First-principles data

Compound  Symmetry  System  Functional  Remark  Result
orthorhombic Ag2In  Cmcm  ε_biax = +1.5% in the (001) plane, all other strains zero  v2-sregTM  -  average DOS within approximately ±0.2 eV of the Fermi level 0.278 states/eV per atom
monoclinic SrBiSe3  C2/m  -  TASK  -  calculated band gap 1.8 eV
Al3Ni2  Cmmm  -  SevenNet-l3i5 (machine-learned potential)  -  frequency of the lowest Γ-point optical mode (negative values denote imaginary frequencies) 127.0 cm^-1
tetragonal WPtAg  P4/nmm  ε_biax = +2.4% in the (001) plane, all other strains zero  PET-OMat-S (machine-learned potential)  -  frequency of the lowest Γ-point optical mode (negative values denote imaginary frequencies) 21.17 cm^-1
orthorhombic TiMo5  Cmmm  -  r²SCAN  -  average DOS within approximately ±0.2 eV of the Fermi level 0.540 states/eV per atom
tetragonal Cu3P2  P-4m2  -  GGA-PBEsol  without LO-TO splitting  ω_max(Γ) 334 cm^-1
tetragonal Cu2AuZn3  P4/mmm  -  WC  -  average DOS within approximately ±0.2 eV of the Fermi level 0.249 states/eV per atom
orthorhombic BIn3N3P  Amm2  -  r²SCAN  -  volume 15 Å^3/atom
rhombohedral Zn2Ga3InO8  R-3m  -  rSCAN  doubtful: it includes the strain energy of another functional's geometry  ΔEf -1.9 eV/atom
BaCu2Te2  P-3m1  on the lattice of SrCu2Te2  DD-r2SCANH  -  calculated minimum direct band gap 1.610 eV
LaYBi2  R-3m  +0.5% biaxial strain in the (10-10) plane  r²SCAN  -  cell length c 22.56 angstrom; density ρ 7.789 g/cm³; mean distance to the closest neighbouring atom 3.221 angstrom; shortest La–neighbor distance in the first coordination shell 3.305 angstrom; longest La–X distance (X = first-shell neighbor) 3.311 angstrom; perpendicular strain ε⊥ along the (10-10) normal -0.419 %
Zr3Rh2NiGa3  P-62m  -  PET-OMat-S (machine-learned potential)  -  modulus of rigidity (Hill average) 55.82 GPa; Young's modulus (Voigt–Reuss–Hill average) 147.9 GPa; C11 210.7 GPa; C12 87.42 GPa; C13 124.3 GPa; C33 170.4 GPa